Computed values

r²SCAN on r²SCAN+rVV10 geometries run on paired Sc_Al and V_N at the 180° DW on (21-30) in wz-AlN, IDB*, kink density 1 per 2.5 cells, wall displacement via kink migration, defect charge state q = +1, located at (0.333, 0.667, 0) and (-0.333, 0.333, 0) in the non-polar reference (parent) cell, wall coverage one per 82 Å² (remark: not checked against measurements; uncorrected for its images' field, which can attract the wall) finished: highest overall climb for the wall to pass the defect (easier direction) = 1.390 eV, highest overall climb for the wall to pass the defect (harder direction) = 1.404 eV